First-principles data

| crystal | functional | result |
|---|---|---|
| Ge incorporated in Si(001) at ε = +2% under I exposure with Δμ(I) = −0.45 eV | r2SCAN meta-GGA | surface formation energy 0.754 J/m²; surface-clearing potential -1.16 eV; distance in chemical potential to a phase boundary 0.58 eV; E_segr -0.0270 eV |
| B incorporated in Si(001) at ε = +1.5% under Sb exposure with Δμ(Sb) = −0.46 eV | r2SCAN meta-GGA | surface formation energy 0.761 J/m²; surface-clearing potential -1.11 eV; distance in chemical potential to a phase boundary 0.63 eV; E_segr 0.0729 eV |
| In incorporated in Ge(001) at ε = −3% under Bi exposure with Δμ(Bi) = −0.25 eV | VASP (PBE) | surface formation energy 0.561 J/m²; average surface stress -0.410 N/m; distance in chemical potential to a phase boundary 0.25 eV; E_segr -0.436 eV |